the aqueous oxidation of the Ge-Ge bond of GeH2F-GeH3 (a cluster model of germanium) by peracetic acid, 3 further explicit waters, etchant at 1 mol/L, multistep oxidation; ωB97M-V/SMD//B3LYP-D4 (remark: this method missed its lab check; the change with temperature is unreliable; probably too high, as this functional overestimates saddles with a long O-O bond; ωB97M-V's barriers for Ge and SiGe are far above those from measured etch rates); overall free-energy barrier ΔG‡ (80 °C, largest climb from the reactants or any earlier minimum): 137.9 kJ mol⁻¹; log10 of the pseudo-first-order Eyring rate constant per bond in s⁻¹ at 80 °C and 1 mol/L etchant: -7.5
aqueous Si–N bond cleavage by F⁻ at a SiF-NH corner site of the Si4(NH)6 cage model of silicon nitride (other corners H-terminated), 3 additional explicit water molecules, 1 M etchant, associative mechanism; ωB97M-V/SMD//B3LYP-D4 (remark: this method missed its lab check; the change with temperature is unreliable; ωB97M-V's Si-N barriers are far below those from measured etch rates); overall free-energy barrier ΔG‡ (80 °C, largest climb from the reactants or any earlier minimum): 71.3 kJ mol⁻¹; log10 of the pseudo-first-order Eyring rate constant per bond in s⁻¹ at 80 °C and 1 mol/L etchant: 2.3
aqueous Ti(OH)3-OTi(OH)3 + H2PO4⁻ reaction (Ti–O cleavage, TiO2 cluster model), 1 M etchant, 3 more waters treated explicitly, bond from the metal to the incoming group forms first; ωB97M-V/SMD//B3LYP-D4 (remark: this method missed its lab check; the change with temperature is unreliable; the metal has fewer neighbors than in many solids, so may react far more easily than its film; the metal may hold too few waters; ωB97M-V's barriers on metals are below measured ones; forms with a further bridge, which can be much lower, were left out); overall free-energy barrier ΔG‡ (80 °C, largest climb from the reactants or any earlier minimum): 61.5 kJ mol⁻¹; log10 of the pseudo-first-order Eyring rate constant per bond in s⁻¹ at 80 °C and 1 mol/L etchant: 3.8; overall free-energy barrier ΔG‡ (160 °C, largest climb from the reactants or any earlier minimum): 63.5 kJ mol⁻¹; log10 of the pseudo-first-order Eyring rate constant per bond in s⁻¹ at 160 °C and 1 mol/L etchant: 5.3
wet chemical oxidation of the Si-Ge bond in SiGe (cluster model Si(SiH3)2(OH)-GeH3) by aqueous H2O2, 1 M etchant, +3 explicit H2O, multi-step oxidation; ωB97M-V/SMD//B3LYP-D4 (remark: this method missed its lab check; the change with temperature is unreliable; ωB97M-V's barriers for Ge and SiGe are far above those from measured etch rates); overall free-energy barrier ΔG‡ (80 °C, largest climb from the reactants or any earlier minimum): 103.1 kJ mol⁻¹; log10 of the pseudo-first-order Eyring rate constant per bond in s⁻¹ at 80 °C and 1 mol/L etchant: -2.4
the aqueous oxidation of the Si-Si bond of Si(OH)2F-SiH3 (a cluster model of silicon) by H2O2, 3 further explicit waters, etchant at 1 mol/L, multistep oxidation; ωB97M-V/SMD//B3LYP-D4 (remark: this method missed its lab check; the change with temperature is unreliable); overall free-energy barrier ΔG‡ (80 °C, largest climb from the reactants or any earlier minimum): 93.4 kJ mol⁻¹; log10 of the pseudo-first-order Eyring rate constant per bond in s⁻¹ at 80 °C and 1 mol/L etchant: -1.0
aqueous hydrolysis of the silicon–nitrogen bond by H2O in silicon nitride modeled as the SiF3-NH2 cluster, in neat water with 3 additional explicit waters, associative route; ωB97M-V/SMD//B3LYP-D4 (remark: this method missed its lab check; the change with temperature is unreliable; ωB97M-V's Si-N barriers are far below those from measured etch rates); ΔG‡ at 80 °C (maximum rise in G from the reactants or any prior on- or off-path minimum): 34.4 kJ mol⁻¹; log10 of the Eyring rate constant per bond (s⁻¹) in pure water at 80 °C: 7.8; ΔG‡ at 160 °C (maximum rise in G from the reactants or any prior on- or off-path minimum): 41.3 kJ mol⁻¹; log10 of the Eyring rate constant per bond (s⁻¹) in pure water at 160 °C: 8.0
breaking of the germanium–germanium bond in GeH2(GeH3)-GeH3 (a molecular model of germanium) by the HF2⁻ anion with the NH4⁺ cation in water, microsolvated by 3 additional H2O, c(preassociated etchant) = 1 mol/L, direct path without an adduct; ωB97M-V/SMD//B3LYP-D4 (remark: this method missed its lab check; the change with temperature is unreliable; ωB97M-V's barriers for Ge and SiGe are far above those from measured etch rates); overall free-energy barrier ΔG‡ (80 °C, largest climb from the reactants or any earlier minimum): 160.7 kJ mol⁻¹; log10 of the Eyring rate constant per bond (s⁻¹) at 80 °C and 1 M preassociated etchant: -10.9
aqueous hydrolysis of the silicon–nitrogen bond by H2O in silicon nitride modeled as the Si(NH2)(OH)2-NHSiH3 cluster, in neat water with 3 additional explicit waters, associative route; ωB97M-V/SMD//B3LYP-D4 (remark: this method missed its lab check; the change with temperature is unreliable; ωB97M-V's Si-N barriers are far below those from measured etch rates); overall free-energy barrier ΔG‡ (80 °C, largest climb from the reactants or any earlier minimum): 62.8 kJ mol⁻¹; log10 of the Eyring rate constant per bond (s⁻¹) in pure water at 80 °C: 3.6; overall free-energy barrier ΔG‡ (160 °C, largest climb from the reactants or any earlier minimum): 76.2 kJ mol⁻¹; log10 of the Eyring rate constant per bond (s⁻¹) in pure water at 160 °C: 3.8